## Cu4Al3 intermetallic (space group R3m, #160), (11-20) slab, t_film = 6.8 Å
PBEsol+D3(BJ) results
remark: doubtful: it includes the strain energy of another functional's geometry
surface energy per unit area: 2.02 J/m2

## Mg4ZnIn5 (space group P4/mmm), (110) surface, 4.5 Å film
r²SCAN results
surface energy per unit area: 0.64 J/m2

## MoCoNi2Si5 (molybdenum cobalt nickel silicide) (space group Imm2, #44), (010) slab, t_film = 3.8 Å
r²SCAN results
surface energy per unit area: 1.75 J/m2

## (100) Cl4Cs2O2Ru surface (space group I4/mmm, #139), t_film = 7.2 Å
HSE06 results
surface energy per unit area: 0.07 J/m2

## V2Mo5 intermetallic (space group C2/m, #12), (001) slab, t_film = 6.8 Å
PET-OMAD-S (machine-learned potential) results
surface energy per unit area: 3.42 J/m2

## K2VBr6 (potassium vanadium bromide) (space group C2/m, #12), (110) slab, t_film = 11.7 Å
PBEsol results
surface energy per unit area: 0.07 J/m2

## RbCoBiCl6 (rubidium cobalt bismuth chloride) (space group P312, #149), (11-20) slab, t_film = 6.7 Å
PBEsol results
surface energy per unit area: 0.05 J/m2

## Ni3Sn2Sb (nickel tin antimonide) (space group Cmcm, #63), (110) slab, t_film = 17.7 Å
r²SCAN results
surface energy per unit area: 1.29 J/m2

## LiN3 (lithium nitride) (space group R-3m, #166), (11-20) slab, t_film = 8.1 Å
HSE06 results
surface energy per unit area: 0.13 J/m2

## (110) Cu2GeTe4Tl2 surface (space group Fmm2, #42), t_film = 12.4 Å
PBEsol results
surface energy per unit area: 0.22 J/m2

## Pb4CdS5 (lead cadmium sulfide) (space group I4, #79), (110) slab, t_film = 12.9 Å
r²SCAN results
surface energy per unit area: 0.26 J/m2

## Sc3Rh4Cu intermetallic (space group R-3m, #166), (10-10) slab, t_film = 6.4 Å
PET-OMat-S (machine-learned potential) results
surface energy per unit area: 1.77 J/m2

## CoCu3Al4 (space group P4/mmm), (110) surface, 6.2 Å film
HSE06 results
remark: doubtful: it includes the strain energy of another functional's geometry
surface energy per unit area: 1.19 J/m2

## (11-20) AlInNSb surface (space group P3m1, #156), t_film = 5.8 Å
TM results
remark: doubtful: it includes the strain energy of another functional's geometry
surface energy per unit area: 0.50 J/m2

## BaRh4Sn6 intermetallic (space group I-42m, #121), (001) slab, t_film = 14.4 Å
r²SCAN results
surface energy per unit area: 0.93 J/m2

## (010) Bi2S2Se surface (space group Immm, #71), t_film = 8.3 Å
r²SCAN results
surface energy per unit area: 0.29 J/m2

## (11-20) PtSbSe surface (space group P3m1, #156), t_film = 11.7 Å
BEEF-vdW results
remark: doubtful: it includes the strain energy of another functional's geometry
surface energy per unit area: 0.64 J/m2

## (110) β-NOTa surface, t_film = 7.0 Å
r²SCAN results
surface energy per unit area: 1.83 J/m2

## BaCuSbSe3 (space group P21/m), (010) surface, 8.2 Å film
HSE06 results
surface energy per unit area: 0.30 J/m2

## NaCuF3 (sodium copper fluoride) (space group Pnma, #62), (001) slab, t_film = 8.1 Å
HSE06 results
remark: doubtful: the cells may differ in a second way, such as a distortion that only some of them made, so their differences needn't come from the stated change
surface energy per unit area: 0.30 J/m2

## Tl2Pb2Se3 (thallium lead selenide) (space group C2/m, #12), (110) slab, t_film = 4.1 Å
r²SCAN results
surface energy per unit area: 0.25 J/m2

## RuNiCuAl2 intermetallic (space group I4mm, #107), (100) slab, t_film = 8.9 Å
PBEsol results
surface energy per unit area: 2.52 J/m2

## Sc2NiAl4Si2 (space group I4/mmm), (101) surface, 7.8 Å film
PBEsol results
surface energy per unit area: 1.54 J/m2

## RbLiCl2 (rubidium lithium chloride) (space group Cmcm, #63), (100) slab, t_film = 4.1 Å
HSE06 results
surface energy per unit area: 0.19 J/m2